First-principles data

ordered Si0.5Ge0.5 in Pnnm, orthorhombic, lattice parameters set to SiSn values by GFN1-xTB (tight binding) -> bulk modulus 55 GPa
Li5La in F-43m, cubic by SevenNet-0 (machine-learned potential) -> bulk modulus 22 GPa
Ag3Ni12Pd in P4/mmm, tetragonal by EAM (force field) -> bulk modulus 126 GPa
TaKSe2 in P63/mmc, hexagonal by optB88-vdW -> bulk modulus 64 GPa
Zn2BaCs2S4 in C2/m, monoclinic, lattice parameters set to Cs2BaZn2Se4 values by SevenNet-0+D3(BJ) (machine-learned potential) -> bulk modulus 17 GPa
Cu4AgNb in F-43m, cubic by PET-OMat-S (machine-learned potential) -> bulk modulus 146 GPa
SnMg6SSe6 in R3m, rhombohedral by r²SCAN -> bulk modulus 65 GPa
TiK2PoO6 in Fm-3m, cubic by r²SCAN -> bulk modulus 150 GPa